Computed values

According to LDA on r2SCAN+rVV10 geometries, a shorted capacitor of wurtzite Al0.67Sc0.33N (0001) between Pt(111) electrodes (8 cation planes thick, ordered alloy with zigzag chains of the rarer cation, fcc Pt strained to fit the film, single domain, with 1/3 F added for each outermost cation at its top interface) (remark: not checked against measurements; an interface reacted; such voltages were far off in lab checks, mostly with the wrong sign) has an internal bias voltage at zero displacement field (top minus bottom electron barrier height) of -0.43 V.

According to RPBE on r2SCAN+rVV10 geometries, the short-circuited W(110)/Pca2_1-Hf$_{0.5}$Zr$_{0.5}$O$_2$(001)/W(110) heterostructure (8-cation-layer ordered-alloy film, bcc-W electrodes strained to the film lattice, monodomain, sharp interfaces, P relative to cubic fluorite, top interface with 1/2 extra O per terminal cation) (remark: not checked against measurements; such voltages were far off in lab checks, mostly with the wrong sign) has an internal bias voltage at zero displacement field (top minus bottom electron barrier height) of -0.20 V.

At the RPBE on r2SCAN+rVV10 geometries level, a wurtzite Al$_{0.67}$Sc$_{0.33}$N(0001) thin-film capacitor with its top and bottom Mo(110) electrodes shorted together (8 cation planes thick, ordered alloy with zigzag chains of the rarer cation, bcc Mo strained to fit the film, abrupt single-domain model, with Ru in place of the metal of the electrode's first plane at its top interface) (remark: not checked against measurements; an electrode reconstructed; such voltages were far off in lab checks, mostly with the wrong sign) shows an internal bias voltage at zero displacement field (top minus bottom electron barrier height) of 0.22 V.